a free-standing (111) film of 5 cation layers cut from monoclinic (P21/c) ZrO2, with 3 HCl taken up on each face per 49 Å² cell by r2SCAN on r2SCAN+rVV10 geometries (remark: not checked against measurements; sensitive to the arrangement of H) -> abs(E_vac(top face) − E_vac(bottom face)) 0.00 eV
substrate-free HfO2 film 6 cation layers thick, cut parallel to the (100) plane of the antipolar Pbca crystal, reference cell for hkl: 10.0 × 5.2 × 5.0 Å, adsorbate loading per face: 2 H2O per 26 Å² by PBEsol on r2SCAN+rVV10 geometries (remark: not checked against measurements; sensitive to the arrangement of H) -> abs(E_vac(top face) − E_vac(bottom face)) 0.00 eV
slab model of the tetragonal Hf0.5Zr0.5O2 (101) surface (P42/nmc, free-standing, 5 cation layers), indexed with a = 3.6 Å, b = 3.6 Å, c = 5.2 Å, alternating Hf/Zr layers, coverage of 1 HF per 45 Å² surface cell on each side by r2SCAN on r2SCAN+rVV10 geometries (remark: not checked against measurements; sensitive to the arrangement of H) -> abs(E_vac(top face) − E_vac(bottom face)) 0.08 eV